| Compound | System | Method | Remark | I$_{IR}$ per cell (E ⊥ surface) [km/mol] |
|---|---|---|---|---|
| amorphous SiO$_{2}$ with 4.1 OH/nm² | band of the symmetric Si-Cl stretch of Cl bonded to Si (mixed with the skeletal bend at Si bonded to C, two Cl and O; one mode per cell) at the reacting site before the step O-H* + O-Si(nPr)Cl2* → (O)2Si(nPr)Cl* + HCl (earlier: Si(nPr)Cl3 binds at O-H and loses Cl as HCl), computational cell 1.5 nm² in area | rev-vdW-DF2 | not checked against measurements; one small patch, and a learned potential made the glass; less sure, as it couples to atoms that were held | 35 |